Q: What does PBE0 give for Ba₂Sc₂O₅ (No. 46)?
A: The calculated minimum direct energy gap is 5.03 eV, the calculated band gap including spin-orbit coupling is 5.02 eV, the ρ is 5.06 g/cm3 and the energy above the convex hull of competing phases is 24 meV atom⁻¹.

Q: What does AMSET without the carriers' screening of phonons (r2SCAN's bands fitted to HSE06's, with spin-orbit coupling) give for Li2PtO2 (Immm)?
A: The AMSET hole drift mobility at T = 600 K is 3 cm²/(V s), the AMSET power factor S²σ at optimal hole doping at 600 K is 7.3 μW/(cm K²), the Seebeck coefficient calculated with AMSET at 600 K and a hole concentration of 10¹⁹ cm⁻³ is 526 μV/K, the peak p-type ZT at 600 K with an assumed lattice thermal conductivity is 0.36, the AMSET hole mobility along the second-best axis at 600 K is 2 cm²/(V s) and the polar optical phonon scattering rate of holes in the pure crystal at 600 K is 336.6 per ps.

Task: estimate the hybrid DFT (HSE06) result for YAlGeO₅ (No. 55).
Answer: calculated minimum direct energy gap 6.04 eV, calculated band gap including spin-orbit coupling 6.03 eV, ρ 5.29 g/cm3 and energy above the convex hull of competing phases -13 meV atom⁻¹

Q: What does hybrid DFT (HSE06) give for WTeS (No. 164)?
A: The calculated bandgap is 0.8 eV.

Q: What does isotropic Eliashberg theory in r2SCAN give for RhCu₄ (No. 87)?
A: The isotropic Eliashberg Tc (r2SCAN, SOC-corrected where applicable) is 0.0 K.

Task: estimate the DFT (PBEsol) result for CdBeS₂ (No. 33).
Answer: enthalpy of formation -0.8 eV/atom

Q: What does hybrid DFT (HSE06) give for AgGa₂AsSe₂ (No. 119)?
A: The calculated bandgap is 0.9 eV.

Task: estimate the r2SCAN, intrinsic part, bands filled at 300 K result for Bi₄As₃S (No. 6).
Answer: collinear spin Hall conductivity from r2SCAN with spins parallel to the spin current 312 ħ/e S/cm and spin-Hall conductivity (SHC) at the r²SCAN level 262 ħ/e S/cm

Q: What does r2SCAN+U with the gap of HSE06, with independent particles give for Na2Cu5Si4O14 (P-1)?
A: The extinction coefficient k of the film at 248 nm is 0.29 and the film RI at 248 nm is 1.89.

Q: What does PBEsol, with HSE06's band energies give for chalcopyrite zinc germanium phosphide (No. 122)?
A: The electron weighted mobility μw (mobility × DOS mass^(3/2)) is 380 cm²/(V s) and the electron mobility along the c axis of a tetragonal, trigonal or hexagonal crystal is 490 cm²/(V s).

Task: estimate the r2SCAN+rVV10 result for Cu2HgGeTe2Se2 (C2) (remark: without scattering by electrons).
Answer: r2SCAN phonon thermal conductivity in the a direction at 300 K from Boltzmann transport theory 1.77 W m-1 K-1, phonon thermal conductivity along b at 300 K from r²SCAN Boltzmann transport calculations 1.93 W m-1 K-1, phonon thermal conductivity along the c axis at 300 K from r2SCAN Boltzmann transport calculations 1.90 W m-1 K-1, mean κ_lat at 300 K with no phonon–isotope scattering (r2SCAN phonon BTE) 1.82 W m-1 K-1 and maximum directional lattice thermal conductivity at 300 K from the Boltzmann transport equation with r2SCAN 1.95 W m-1 K-1

Q: What does Boltzmann equation in r2SCAN, with Mn's mass set to 24.3 give for galaxite (manganese aluminate) (temperature: 300, mass of: Mn, mass: 24.3) (remark: without scattering by spins)?
A: The b-axis lattice thermal conductivity at 300 K (BTE, r2SCAN) with the atomic mass of one element changed is 21.00 W m-1 K-1 and the lattice thermal conductivity along the c axis at 300 K (BTE, r2SCAN, one element's mass modified) is 21.00 W m-1 K-1.

Task: estimate the DFT (r2SCAN) result for BaCu₆P₂ (No. 123).
Answer: compression modulus 83 GPa

Q: What does an optimally tuned hybrid with spin-orbit coupling give for HfNF (No. 14)?
A: The calculated bandgap is 4.0 eV.

Q: What does Boltzmann equation in r2SCAN, with Sr's mass set to 40 give for monoclinic strontium aluminate (temperature: 300, mass of: Sr, mass: 40.0)?
A: The off-diagonal share of the phonon thermal conductivity at 300 K from r2SCAN Boltzmann transport with one atomic species assigned a different mass is 21.49 %, the r2SCAN BTE 4ph share of heat-carrying phonon scattering at T = 300 K with mass substitution on one element is 10.7 %, the mean free path above which phonons carry half of the heat at 300 K (Boltzmann transport equation, r²SCAN, altered mass for one element) is 30.1 nm, the r2SCAN phonon thermal conductivity in the a direction at 300 K from Boltzmann transport theory with one element's mass artificially altered is 3.30 W m-1 K-1, the b-axis lattice thermal conductivity at 300 K (BTE, r2SCAN) with the atomic mass of one element changed is 2.78 W m-1 K-1 and the lattice thermal conductivity along the c axis at 300 K (BTE, r2SCAN, one element's mass modified) is 3.01 W m-1 K-1.

Task: estimate the DFT (PBEsol) result for the (011̄2) TaCo₃Ga₂ surface (No. 164).
Answer: E_vac − EF 4.8 eV

Task: estimate the DFT (r2SCAN) result for the (112̄0) beta-silicon nitride surface (No. 176).
Answer: surface energy 2.2 J m-2
As measured, Si3N4 (phase not stated) has a mean surface energy of 1.8 J/m² (clean powder).

Task: estimate the DFT (r2SCAN) result for the (110) cuprite cuprous oxide surface.
Answer: surface energy 1.0 J m-2

Q: What does strained cells' levels (r2SCAN, without spin-orbit coupling) give for In₂Ga₄O₉ (No. 165)?
A: The CBM deformation potential E_def is 8.3 eV.

Q: What does r2SCAN+rVV10 give for CaMgSn₂As₄ (No. 82)?
A: The volume per atom is 29 Å3/atom.

Q: What does hybrid DFT (HSE06) give for BiGaO3 (Pcca) (temperature: 300)?
A: The HSE06 κph(300 K) along the crystallographic c axis from the Peierls–Boltzmann equation is 1.66 W m-1 K-1.

Q: What does r2SCAN+rVV10 give for In3PTe3 (Pmn21)?
A: The volume per atom is 33 Å3/atom.

Q: What does DFT (r2SCAN) give for Zr₄ON₃ (No. 65)?
A: The compression modulus is 239 GPa.

Q: What does r2SCAN+rVV10 give for CuGaGeS₄ (No. 82)?
A: The volume per atom is 20 Å3/atom.